First-principles data

Task: estimate the rev-vdW-DF2 result for H loss from CH2CH* to give C2H2* and H* on Si-terminated C49-TiSi2(021) (a axis shortest, b axis longest) (remark: this method missed its lab check).
Answer: activation barrier from the adsorbed reactant 0.74 eV